Ca3Hg2As3P (Cm) / HSE06 / mean atomic volume 23.7 Å³ per atom
LaPtNi3Pd (Imma, orthorhombic) / PBEsol / mean atomic volume 15.4 Å³ per atom
SrAl (C2/m) / PET-OMat-S (machine-learned potential) / mean atomic volume 37.0 Å³ per atom
MnNiGe (Pnma, orthorhombic) / r²SCAN / mean atomic volume 13.2 Å³ per atom
RbSnCl2I (P21/m, monoclinic) / PBEsol / mean atomic volume 35.5 Å³ per atom
ZrNbW2N4 (P-6m2) / r²SCAN / mean atomic volume 10.7 Å³ per atom
HfSe2 (Pca21, orthorhombic) / HSE06 / mean atomic volume 22.6 Å³ per atom
Pb4SnS4Te (R3m) / PET-OMAD-S (machine-learned potential) / mean atomic volume 26.7 Å³ per atom